{"compound": "Au2O2F6", "space_group": "P-1, No. 2", "method": "r2SCAN+rVV10", "calculated bandgap energy [eV]": 0.28}